Simulation summary

bare Cu(111) versus methylated amorphous SiO2 (a model of SiOCH), with 2.8 Si-CH3 and 1.4 OH per nm², initial uptake of bis(ethylcyclopentadienyl)ruthenium after the inhibitor bis(dimethylamino)dimethylsilane (100 Pa; a layer with a one-molecule gap in each cell wherever it stays, which leaves SiOCH with none), precursor at 10 Pa by transition-state theory on r2SCAN+rVV10 (no better than guessing on published processes) (remark: this method missed its lab check on sticking probabilities; first steps on ideal surfaces, not a film's selectivity; one patch of a glass that a learned potential made; the limits are for a further step that takes 1 s or no time; the slab may have a lower form; this approach missed its lab check on selectivity; uptake on Cu(111) may be too high; uptake on SiOCH may be too high) => lower limit of log10 of the uptake rate on Cu(111) over that on SiOCH (150 °C) 16.4, upper limit of log10 of the uptake rate on Cu(111) over that on SiOCH (150 °C) 22.8